Crystal & System & Functional & Remark & Theoretical dopant-induced band-gap change ΔEg between host-derived band edges [eV] \\
\hline
2H-MoSe2 (space group P63/mmc) with O replacing 2.08% of the Se atoms (6.7×10²⁰ cm⁻³) & layered bulk crystal, periodic neutral dopants, pristine r2SCAN+rVV10 cell, no SOC & HSE06 on r2SCAN+rVV10 geometries & this method missed its lab check & -0.001 \\
0.781 at.% Cd-substituted Ge (Fd-3m, impurity density 3.4×10²⁰ cm⁻³) & neutral dopants in a periodic supercell, undoped r2SCAN lattice parameters, without SOC, CBM taken at L & DFT (r2SCAN) & the same calculation in HSE06 missed its lab check; the band edge that is followed isn't the host's outermost in this method & -0.160 \\